Computed values

CdS (space group F-43m), in tension along [100], other stresses relaxed by r²SCAN (remark: past the first instability in r2SCAN) → ε$_{trans}$ (⊥ load, ⊥ [010]) at ε$_{axial}$ = +55% -14.3 %, ε$_{trans}$ (⊥ load, ⊥ [010]) at ε$_{axial}$ = +57.5% -16.6 %
CH$_{3}$CH(CH$_{3}$)OH* → CH$_{3}$C(CH$_{3}$)OH* + H* on Ru(0001) already carrying 4.9 × 10¹⁴ C$_{2}$H$_{5}$/cm², A = 1.02 nm² by rev-vdW-DF2 (remark: this method missed its lab check on clean surfaces' barriers; the layer has a lower arrangement that the search missed; the search may have missed a lower arrangement of the layer) → activation energy from the adsorbed reactant 1.42 eV, transition-state energy referenced to the vapor-phase reactant 0.83 eV, difference in gas-referenced transition-state energy between the covered and clean surfaces (covered − clean) 0.93 eV